Computed values

Q: What does r2SCAN+U give for cubic manganese gallium oxide MnGa2O4 in Fd-3m?
A: The electric field gradient Vzz at Mn is 0.00 ×10²¹ V/m², the electric field gradient Vzz at Ga is -2.93 ×10²¹ V/m², the asymmetry parameter of the electric field gradient at Ga is 0.00, the magnitude of e²qQ/h at the Ga site is 12.1 MHz, the Ga NQR frequency ν_NQR (highest line) is 6.05 MHz and the electric field gradient Vzz at O is -1.41 ×10²¹ V/m².

Q: What does r²SCAN give for cubic intermetallic CaMgZnGa in F-43m?
A: The occupation n_3d per Zn atom is 10, the occupied Zn 3d band centre relative to EF is -7.51 eV, the occupation n_4s per Ga atom is 1.6, the occupied Ga 4s band centre relative to EF is -6.15 eV, the occupation n_4p per Ga atom is 3.5 and the occupied Ga 4p band centre relative to EF is -2.00 eV.